Calculated properties

- Zn₃Mg₂S₅ (Imm2), -0.5% uniaxial deformation along [010]: MACE-MPA-0 (machine-learned potential) strain energy 0.114 meV per atom, σ_uniaxial (tensile > 0) -0.344 GPa